First-principles data

Crystal	Symmetry	Case	Functional	Computed ε(lowest unoccupied) − ε(highest occupied) [eV]
CaPtP (calcium platinum phosphide)	Pmc2_1	neutral B in an interstitial position (B_i), 24-atom host supercell	DFT-HSE06	0.000